Computed values

HSE06-D3(BJ)//r2SCAN+rVV10 with a CCSD(T) cluster correction predicts that the etch step (*O)3Si(CH3) + HF(g) + H2O(g) → (*O)3SiF + CH4(g) + H2O(g) (HF replacing CH3, with H2O as the proton's relay) on amorphous SiO2 functionalized with Si-CH3 at 4.1 groups per nm² (at the silicon atom originally bound to oxygen at 1.61, 1.64 and 1.66 Å and to carbon at 1.84 Å, with the 1.84 Å bond being cleaved, 1.45 nm² slab model) (remark: not checked against measurements; one patch of a glass that a learned potential made; one site of one small amorphous model) has a total adsorption energy of the two co-adsorbed reactants (negative for exothermic adsorption) of -0.84 eV.
HSE06-D3(BJ)//r2SCAN+rVV10 with a CCSD(T) cluster correction predicts that the etch step (*Si)(*SiH)2Si(OH) + H2O(g) + H2O(g) → (*SiH)2Si(OH)2 + *SiH + H2O(g) (H2O breaking the Si-Si back bond, with a second H2O as the proton's relay) on (110)-oriented silicon in which every top surface atom carries one H atom (periodic slab with a lateral area of 1.25 nm²) (remark: not checked against measurements) has a total adsorption energy of the two co-adsorbed reactants (negative for exothermic adsorption) of -0.71 eV, an energy of the separated products relative to the separated reactants of -0.46 eV, a ΔE (separated reactants → adsorbed products) of -0.86 eV and a desorption energy of the gas-phase product of 0.40 eV.